Calculations on an O atom (bonded to 1 In, 1 Ga and 1 Zn; 3.27 Å from the defect) at an O vacancy holding one H (charge +1; as H on metal; the missing O was bonded to 2 In and 1 Ga; nearest metals Ga at 1.9 Å, In at 2.3 Å, In at 2.6 Å, Zn at 2.8 Å and In at 3.1 Å) in amorphous InGaZnO4 (cooled at 270 K/ps) with HSE06 on r2SCAN geometries (remark: such values missed their lab check; a learned potential made the glass) yield a NQCC C_Q for ¹⁷O of 6.66 MHz.